Simulation summary

crystal & functional & result \\
\hline
vacancy-containing Cu Σ9(221) GB (host atom missing from the site with large free volume) & LDA (CP2K, unrelaxed, basis: double-ζ polarised, mesh ang: 28, transmission mesh ang: 130) & specific resistance 0.436 fΩ m² \\
(10$\bar{1}$1) grain boundary in ruthenium with sulfur replacing the host atom at the more open site & LDA (Quantum ESPRESSO, on a learned potential's structure, mesh ang: 32) & segregation energy per defect -0.49 eV; boundary energy 0.0500 J/m² \\